rev-vdW-DF2 run on CH3C(C)CH2 on the mixed aluminum/cobalt-terminated CoAl (110) surface finished: minimum bond length from adsorbed-species carbon to surface cobalt = 1.77 angstrom, minimum bond length from adsorbed-species carbon to surface aluminum = 2.35 angstrom, longest C–C bond in the adsorbed species = 1.51 angstrom, C-H bond length of the adsorbed species = 1.10 angstrom
rev-vdW-DF2 run on CH3N(C)CHCH(O)N(CH3)CH3 adsorbed on the Co (0001) facet finished: minimum bond length from adsorbed-species carbon to surface cobalt = 1.83 angstrom, minimum bond length from adsorbed-species nitrogen to surface cobalt = 2.14 angstrom, minimum bond length from adsorbed-species oxygen to surface cobalt = 1.89 angstrom, longest C–N bond in the adsorbed species = 1.52 angstrom, length of the C–C bond in the adsorbed state = 1.54 angstrom, C-O bond length of the adsorbed species = 1.37 angstrom